Calculated properties

Q: What does r2SCAN+rVV10 give for ordered Cs1.5K0.5TeO3 (space group P-3)?
A: The D_calc is 4.66 g/cm³, the energy relative to competing phases is 13 meV per atom and the cohesive energy of the solid is 3.77 eV atom⁻¹.

Q: What does DFT-r2SCAN give for Mg2Ni12P7 (space group P-6)?
A: The calculated electronic band gap is 0.00 eV.

Task: estimate the DFT-r2SCAN result for a (1 1 0) slab of Ti4NiBi2 (space group I4/mcm).
Answer: surface energy γ 0.81 J/m2

Task: estimate the HSEsol result for Ag24BiO4(PO4)7 (space group I23).
Answer: calculated electronic band gap 1.03 eV